Simulation summary

Mg<sub>3</sub>(PO<sub>4</sub>)<sub>2</sub>·8H<sub>2</sub>O in C2/c, no. 15; r2SCAN+rVV10; shear modulus 26.2 GPa; Young's modulus 67.6 GPa; Poisson's ratio 0.29; mass per unit volume 2.22 g cm⁻³; bulk modulus of elasticity 51.5 GPa; universal anisotropy factor A<sub>U</sub> 2.0 [experiment: density = 2.17 g/cm³ (bobierrite, calculated from X-ray cell)]